r2SCAN with a full core hole predicts that an O atom (neighbours Zn at 1.90 Å (which has 4 O), Zn at 2.04 Å (4 O), In at 2.11 Å (6 O), In at 2.21 Å (6 O)) in amorphous ternary oxide containing indium and zinc in a mole ratio of 1 to 1 (quenched sample no. 1, free of defects, convolved with a 1 eV broadening function, energies calibrated on the observed peak of ZnO) (remark: such values missed their lab check; a learned potential made the glass) has a photon energy at which the O K-edge absorption cross section first reaches 0.25 Mb of 531.81 eV, an E_centroid (O K-edge XAS, 528–548 eV) of 538.63 eV, an O K-edge XAS peak position (1st of 2 peaks) of 535.4 eV and an O K-edge absorption peak energy (2nd of 2 peaks) of 538.3 eV.
r2SCAN with half a core hole predicts that an O atom (neighbours Ga at 1.85 Å (which has 4 O), Zn at 2.10 Å (4 O), Zn at 2.14 Å (5 O), In at 2.22 Å (4 O); 2.32 Å from the defect) at an O vacancy (charge 0; the missing O was bonded to 2 In, 1 Ga and 1 Zn; nearest metals In at 2.0 Å, In at 2.1 Å, Ga at 2.4 Å, Zn at 2.4 Å and In at 3.2 Å) in amorphous InGaZnO4 (1 eV broadening, energy scale calibrated to ZnO's measured peak) (remark: such values missed their lab check; a learned potential made the glass) has a photon energy at which the O K-edge absorption cross section first reaches 0.25 Mb of 531.72 eV, an E_centroid (O K-edge XAS, 528–548 eV) of 538.47 eV, an O K-edge XAS peak position (1st of 3 peaks) of 535.0 eV, an O K-edge absorption peak energy (2nd of 3 peaks) of 538.4 eV and an E_peak (O K-edge absorption, peak 3 of 3) of 542.6 eV.